K2AgNbS4 (space group Fddd), electrons / r²SCAN with spin–orbit coupling / highest power factor over relaxation time (300 K) 13 ×10¹⁰ W/(m K² s) / highest power factor over relaxation time (600 K) 15 ×10¹⁰ W/(m K² s) / highest power factor over relaxation time (900 K) 16 ×10¹⁰ W/(m K² s)